beta-Ga2O3 (space group C2/m), interstitial Al, in the lowest form on its migration path by HSE (remark: a rival form or path lies close; not checked against measurements) → relaxation volume for q = +3, EF at the VBM 12.7 Å³, trace of the relaxation volume tensor for q = +3, EF at the CBM 34.9 Å³
cubic diamond (carbon), Al at a substitutional site paired with B at a substitutional site, lowest-energy structure taken separately for each charge by DD-r²SCAN → defect relaxation volume for q = 0 10.7 Å³, slope of the defect formation energy versus biaxial strain in the (001) plane (tensile positive) for charge state 0 -560 meV/%, strain derivative of the defect formation energy for uniaxial stress along [110] (tensile strain positive), charge state 0, minimum over defect orientations -340 meV/%, highest slope of formation energy vs. tensile strain among defect orientations, uniaxial stress along [110], charge 0 -214 meV/%
α-titanium (space group P6₃/mmc), Au at a substitutional site by GGA-PBEsol (remark: this method missed its lab check) → defect relaxation volume -1.3 Å³, strain derivative of the formation energy under tensile biaxial strain in the (001) plane 34 meV/%, strain derivative of the defect formation energy under uniaxial tension along [100] 10 meV/%
wurtzite gallium nitride, Si incorporated on the Ga sublattice paired with a missing Ga atom, in the most stable geometry along its diffusion pathway by r²SCAN (remark: a rival form or path lies close; not checked against measurements) → relaxation volume for q = -2, EF at the VBM -2.8 Å³, trace of the relaxation volume tensor for q = -2, EF at the CBM -14.2 Å³
α-quartz silica (space group P3₂21), Fe incorporated on the Si sublattice, lowest-energy structure taken separately for each charge by r²SCAN (remark: not checked against measurements) → relaxation volume for q = +1, EF at the VBM -2.7 Å³, trace of the relaxation volume tensor for q = +1, EF at the CBM 12.3 Å³
wurtzite ZnO (space group P63mc), N on O's site next to a vacancy of O, in the lowest form on its migration path by HSE (remark: a rival form or path lies close; not checked against measurements) → relaxation volume for q = +1, EF at the VBM 12.6 Å³, trace of the relaxation volume tensor for q = +1, EF at the CBM 15.2 Å³
β-silicon nitride, Nb incorporated on the Si sublattice, lowest-energy structure taken separately for each charge by HSE (remark: not checked against measurements) → relaxation volume for q = -1, EF at the VBM 11.8 Å³, trace of the relaxation volume tensor for q = -1, EF at the CBM 9.6 Å³
4H-SiC (space group P63mc), As on Si's site next to interstitial O, in its lowest form at each charge by r²SCAN (remark: not checked against measurements) → relaxation volume for q = +1, EF at the VBM 12.3 Å³, trace of the relaxation volume tensor for q = +1, EF at the CBM 12.7 Å³, strain derivative of the defect formation energy, dE_f/dε, for biaxial tension in the (001) plane, q = +1, EF at the VBM -140 meV/%, minimum ∂E_form/∂ε over orientations, uniaxial tension along [100] with lateral relaxation, charge state +1, Fermi level at Ev -72 meV/%, upper limit over orientations of the formation energy vs. tensile strain slope, uniaxial stress along [100], charge +1, Fermi energy at the valence band edge -23 meV/%
w-aluminum nitride, interstitial Mo, in the most stable geometry along its diffusion pathway by r²SCAN (remark: not checked against measurements) → relaxation volume for q = +2, EF at the VBM 16.0 Å³, trace of the relaxation volume tensor for q = +2, EF at the CBM 29.5 Å³
TaC (tantalum carbide) (space group Fm-3m), O at a vacancy trap on the Ta sublattice, O with 5 Ta in its coordination shell, host C pushed out of the lattice sites by r²SCAN (remark: rough, from a coarse k-mesh) → defect relaxation volume -2.6 Å³
cubic Y2O3 (space group Ia-3), N on O's site next to a vacancy of O, in the lowest form on its migration path by GGA-PBEsol (remark: a rival form or path lies close; not checked against measurements) → relaxation volume for q = +1, EF at the VBM 4.1 Å³, trace of the relaxation volume tensor for q = +1, EF at the CBM 8.2 Å³
B1 magnesium oxide, Na incorporated on the Mg sublattice paired with a missing Mg atom, in the most stable geometry along its diffusion pathway by GGA-PBEsol (remark: the pair may not be bound; a rival form or path lies close; not checked against measurements) → relaxation volume for q = -3, EF at the VBM 12.9 Å³, trace of the relaxation volume tensor for q = -3, EF at the CBM -16.3 Å³
alpha-alumina, interstitial Zn, in the most stable geometry along its diffusion pathway by HSE (remark: a rival form or path lies close; not checked against measurements) → relaxation volume for q = +2, EF at the VBM 12.7 Å³, trace of the relaxation volume tensor for q = +2, EF at the CBM 29.1 Å³
Mo (molybdenum) (space group Im-3m), interstitial C, lowest-energy site, C coordinated by 6 Mo by r²SCAN (remark: rough, from a coarse k-mesh) → defect relaxation volume 8.1 Å³
c-silicon, interstitial Ta, lowest-energy structure taken separately for each charge by DD-r²SCAN → relaxation volume for q = -1, EF at the VBM 3.9 Å³, trace of the relaxation volume tensor for q = -1, EF at the CBM 6.6 Å³, strain derivative of the defect formation energy, dE_f/dε, for biaxial tension in the (001) plane, q = -1, EF at the VBM -31 meV/%, linear coefficient of E_f(ε) for uniaxial stress in the [110] direction, ε > 0 in tension, charge state -1, εF at the VBM -14 meV/%
bixbyite indium oxide, N incorporated on the O sublattice paired with a missing O atom, lowest-energy structure taken separately for each charge by DD-r²SCAN (remark: not checked against measurements) → relaxation volume for q = +1, EF at the VBM 4.1 Å³, trace of the relaxation volume tensor for q = +1, EF at the CBM 9.8 Å³, biaxial strain coefficient of the defect formation energy ((001) plane, tensile positive), lowest value over all orientations, charge state +1, Fermi energy at the valence-band edge -74 meV/%, maximum dE_f/dε over defect orientations for biaxial tensile strain in the (001) plane, q = +1, EF at the VBM -23 meV/%, minimum ∂E_form/∂ε over orientations, uniaxial tension along [110] with lateral relaxation, charge state +1, Fermi level at Ev -45 meV/%, upper limit over orientations of the formation energy vs. tensile strain slope, uniaxial stress along [110], charge +1, Fermi energy at the valence band edge 2 meV/%